Simulation summary

Q: What does rev-vdW-DF2 give for a 2D form of C<sub>2</sub>N<sub>2</sub>H<sub>5</sub>Cl in Cmc2<sub>1</sub> (1 monolayer) (remark: doubtful)?
A: The ionization potential is 7.35 eV.

Q: What does r2SCAN meta-GGA give for a sheet of SnHfSe3 in P21/m (1 layer)?
A: The ionization potential is 5.16 eV.

Q: What does HISS give for Ca1 Pd6 Sn6 in C2/m?
A: The DOS near E<sub>F</sub> (about ±0.4 eV) is 0.316 states/eV per atom.

Q: What does GGA-PBEsol give for GeC in P42/mnm?
A: The cell volume per atom is 12.5 Å^3/atom.

Q: What does PET-OMat-S (machine-learned potential) give for Cd1 Hg1 Mg2 Se4 in Cm?
A: The cell volume per atom is 28.6 Å^3/atom.

Task: estimate the r2SCAN-L result for Ga1 Hf2 In4 in P4/mbm.
Answer: DOS near E<sub>F</sub> (about ±0.4 eV) 0.486 states/eV per atom

Q: What does r2SCAN+rVV10 give for Cr1 Os3 Ru2 V6 in Immm?
A: The DOS near E<sub>F</sub> (about ±0.4 eV) is 1.043 states/eV per atom and the E<sub>mix</sub> (ref. V<sub>6</sub>CrRu<sub>5</sub> and V<sub>6</sub>CrOs<sub>5</sub>, both Immm) is -12.04 meV atom⁻¹.

Q: What does DFT-LDA give for a (100)-oriented film of Al2 Ca1 Te4 (film thickness ~12 Å, plane indexed on the ordered lattice, Se replacing the outermost Te atoms)?
A: The CBM depth below vacuum is 4.03 eV.